tetragonal Lu5In in P4/mmm, #123 by r²SCAN => lowest optical phonon at the zone centre (negative if imaginary) 47.41 cm⁻¹
orthorhombic Pd2B in Pnnm, #58, -2.4% biaxial strain in the (100) plane by r²SCAN => lowest optical phonon at the zone centre (negative if imaginary) 86.57 cm⁻¹
orthorhombic TiGaSi in Cmcm, #63, at 9 GPa by GGA-PBEsol => lowest optical phonon at the zone centre (negative if imaginary) 125.6 cm⁻¹
NiBiTe in Pmn21 by GGA-PBEsol => lowest optical phonon at the zone centre (negative if imaginary) 67.38 cm⁻¹
orthorhombic trifluorosilane in Cmc2_1, #36, at 3 GPa by r2SCAN+D3(BJ) => lowest optical phonon at the zone centre (negative if imaginary) 70.66 cm⁻¹
TaNb2VC4 in P3m1 by PET-OMat-S (machine-learned potential) => lowest optical phonon at the zone centre (negative if imaginary) 107.7 cm⁻¹
tetragonal Rb2SeI4 in I4/mmm, #139, on the lattice of K2SeI4 by GGA-PBEsol => lowest optical phonon at the zone centre (negative if imaginary) 19.14 cm⁻¹, mean electronic relative permittivity 4.691, long-wavelength refractive index (mean over directions) 2.166
Ruddlesden-Popper Sr3Fe2O6, +3% shear strain between [001] and [110] by PET-OMat-S (machine-learned potential) (remark: not the ground state) => lowest optical phonon at the zone centre (negative if imaginary) 75.84 cm⁻¹
cubic TiRu3 in Pm-3m, #221 by GAM => lowest optical phonon at the zone centre (negative if imaginary) 170.4 cm⁻¹
rhombohedral Ge2Si3C2 in R3m, #160, at 2 GPa by GGA-PBEsol => lowest optical phonon at the zone centre (negative if imaginary) 37.59 cm⁻¹
LaYTa2O8 in C2 by r²SCAN => lowest optical phonon at the zone centre (negative if imaginary) 107.6 cm⁻¹
tetragonal SnCd3Te4 in I-42m, #121 by GGA-PBEsol => lowest optical phonon at the zone centre (negative if imaginary) 25.22 cm⁻¹, mean electronic relative permittivity 9.755, long-wavelength refractive index (mean over directions) 3.123
monoclinic copper aluminium ditelluride in Pm, #6, at 0.5 GPa by HSE06+D3(BJ) (remark: doubtful) => lowest optical phonon at the zone centre (negative if imaginary) 52.41 cm⁻¹
rhombohedral YCoH6 in R-3m, #166 by SevenNet-l3i5 (machine-learned potential) => lowest optical phonon at the zone centre (negative if imaginary) 138.4 cm⁻¹
rhombohedral Mo2AlC in R-3m, #166 by GGA-PBEsol => lowest optical phonon at the zone centre (negative if imaginary) 143.0 cm⁻¹
monoclinic SrZrAs2O8 in C2/m, #12, at 4 GPa by GGA-PBEsol => lowest optical phonon at the zone centre (negative if imaginary) -66.22 cm⁻¹, mean electronic relative permittivity 3.520, long-wavelength refractive index (mean over directions) 1.876